PBE0-D3(BJ)//ωB97X-D3(BJ) predicts that the bimolecular gas-phase exchange TaF5 + Al(CH3)3 → Ta(CH3)F4 + Al(CH3)2F (remark: not checked against measurements) has a H(TS) − ΣH(isolated starting reactants) at 298 K for step 2 of 2 on the singlet path of -70.9 kJ mol⁻¹. ωB97M-V//ωB97X-D3(BJ) gives the gas-phase silylation Ir(acac)(cod) + Si2H6 → Ir(SiH3)(cod) + SiH3OC(CH3)(CHC(CH3)(O)) (acac: acetylacetonate, cod: 1,5-cyclooctadiene) (remark: not checked against measurements; a far lower saddle may exist) a H(TS) − ΣH(isolated starting reactants) at 298 K for step 2 of 2 on the singlet path of 19.9 kJ mol⁻¹. r²SCAN-D4//ωB97X-D3(BJ) predicts that the formation of RhH3(CO)3 from RhH(CO)3 and H2 by gas-phase oxidative addition (remark: the same calculation in ωB97M-V missed its lab check on activation energies; a lower saddle may exist) has a H(TS) − ΣH(isolated starting reactants) at 298 K for step 2 of 2 on the singlet path of -5.4 kJ mol⁻¹. PW6B95-D3(BJ)//ωB97X-D3(BJ) predicts that the bimolecular gas-phase exchange Ni(CH2CHCH2)2 + AlH3 → NiH(CH2CHCH2) + AlH2(CH2CHCH2) (remark: not checked against measurements) has a H(TS) − ΣH(isolated starting reactants) at 298 K for step 2 of 2 on the singlet path of -98.9 kJ mol⁻¹. ωB97M-V//ωB97X-D3(BJ) predicts that the gas-phase protolysis CoCp2 + HI → CoCpI + CpH (remark: this method missed its lab check on activation energies) has a transition-state enthalpy at 298 K (relative to the separated reactants, doublet path, step 2 of 2) of 63.7 kJ/mol. CCSD(T)//ωB97X-D3(BJ) predicts that the bimolecular gas-phase exchange AlF3 + Zn(C2H5)2 → Al(C2H5)F2 + Zn(C2H5)F (remark: not checked against measurements; the saddle lies below the separated products; part of the path wasn't followed, so the barrier may be higher; its basis overbinds saddles with such heavy atoms, so the barrier is probably too low) has an enthalpy of the singlet transition state relative to the separated reactants at 298 K of -87.7 kJ mol⁻¹. PBE0-D3(BJ)//ωB97X-D3(BJ) predicts that the gas-phase ligand exchange WF6 + AlH3 → WHF5 + AlH2F (remark: not checked against measurements) has a H(TS) − ΣH(isolated starting reactants) at 298 K for step 2 of 2 on the singlet path of -52.6 kJ mol⁻¹. r²SCAN-D4//ωB97X-D3(BJ) predicts that the gas-phase reaction Al(CH3CH(CH3)O)(CH3)2 + Si(OH)3(Si(OH)3) → Al(Si(OH)3)(CH3)2 + Si(OH)3(OCH(CH3)2) (second reactant: a molecular model of an oxygen vacancy, which is an Si-Si bond; surface modeled: silica) (remark: not checked against measurements; another of the model's groups binds in the highest saddle, which may lie too low) has a H(TS) − ΣH(isolated starting reactants) at 298 K for step 2 of 2 on the singlet path of -28.9 kJ mol⁻¹. CCSD(T)//ωB97X-D3(BJ) gives the bimolecular gas-phase exchange MoO2Br2 + BCl3 → MoO2BrCl + BBrCl2 (remark: not checked against measurements; its basis overbinds saddles with such heavy atoms, so the barrier is probably too low) a H(TS) − ΣH(isolated starting reactants) at 298 K for step 2 of 2 on the singlet path of 43.8 kJ mol⁻¹. PW6B95-D3(BJ)//ωB97X-D3(BJ) predicts that the gas-phase ligand exchange Mo(CH2CHCH2)Cp(CO)2 + BH3 → MoHCp(CO)2 + BH2CH2CHCH2 (remark: not checked against measurements) has a H(TS) − ΣH(isolated starting reactants) at 298 K for step 1 of 2 on the singlet path of 35.5 kJ mol⁻¹. PW6B95-D3(BJ)//ωB97X-D3(BJ) gives the bimolecular gas-phase exchange TiBr4 + SiH2Cl2 → TiHBr3 + SiHBrCl2 (remark: not checked against measurements; part of the path wasn't followed, so the barrier may be higher) an enthalpy of the singlet transition state relative to the separated reactants at 298 K of 100.0 kJ mol⁻¹. r²SCAN-D4//ωB97X-D3(BJ) gives the gas-phase oxidative addition Rh(EtCp) + SiH4 → RhH(EtCp)(SiH3) (remark: the same calculation in ωB97M-V missed its lab check on activation energies) an enthalpy of the transition state at 298 K relative to the separated reactants for step 2 of 2 on the triplet pathway of -111.9 kJ mol⁻¹. r²SCAN-D4//ωB97X-D3(BJ) gives the formation of RhHClI(CO) from RhCl(CO) and HI by gas-phase oxidative addition (remark: the same calculation in ωB97M-V missed its lab check on activation energies; part of the path wasn't followed, so the barrier may be higher) a transition-state enthalpy at 298 K (relative to the separated reactants, triplet path) of -40.9 kJ/mol. PBE0-D3(BJ)//ωB97X-D3(BJ) gives the gas-phase reaction MoO2Br2 + Si(OCH3)(OSiH3)3 → MoO2(CH3O)Br + SiBr(OSiH3)3 (second reactant: a molecular model of a methoxy group; surface modeled: silica) (remark: not checked against measurements; part of the path wasn't followed, so the barrier may be higher) an enthalpy of the singlet transition state relative to the separated reactants at 298 K of 65.2 kJ mol⁻¹. CCSD(T)//ωB97X-D3(BJ) gives the formation of Rh(SiH2Cl)Cl2(PF3) from RhCl(PF3) and SiH2Cl2 by gas-phase oxidative addition (remark: the same calculation in ωB97M-V missed its lab check on activation energies; its basis overbinds saddles with such heavy atoms, so the barrier is probably too low) a H(TS) − ΣH(isolated starting reactants) at 298 K for step 2 of 2 on the singlet path of -102.5 kJ mol⁻¹. PBE0-D3(BJ)//ωB97X-D3(BJ) predicts that the gas-phase reaction HN(CH3)2 + Si(OH)(OSiH3)3 → H2O + Si(OSiH3)3(N(CH3)2) (second reactant: a molecular model of a lone silanol; surface modeled: silica) (remark: not checked against measurements) has a H(TS) − ΣH(isolated starting reactants) at 298 K for step 1 of 2 on the singlet path of 85.5 kJ mol⁻¹.